Calculated properties

formula  symmetry  case  method  calculated E_gap [eV]
Pb2Hg2SeTe3  Cm, no. 8  ε_[010] = +2.4%, uniaxial  GLLB-SC  1.15
TiWO5  I4mm  at 6 GPa  LDA  0.66
NaLiV2O4  P-3m1, no. 164  -  LDA  0.82
Sc2Pb2S5  -  sheet  HSE06  1.16
CaMg2Sb2  P-3m1, no. 164  ε_[1-100] = +2.4%, uniaxial  GLLB-SC  1.65
GeF4  I4/mmm, no. 139  -  HSEsol  5.90
AgP2SbSe6  C2, no. 5  -  HSE06@PBE  1.62
AgCd2AlS4  Pmn2_1, no. 31  (001) biaxial strain, ε = +1%  HSE06@PBE  2.59
Ge2ZrTiO6  I4mm, no. 107  -  r2SCAN  1.85
LiLaTi2O6  P4/mmm, no. 123  -  GW (G0W0@PBEsol)  3.59
Si2GeN4  P1, no. 1  ε_[010] = +0.5%, uniaxial  GFN1-xTB (tight binding)  3.76
CdZn5O6  P3m1, no. 156  at the lattice parameters of MgZn5O6  PBEsol  0.17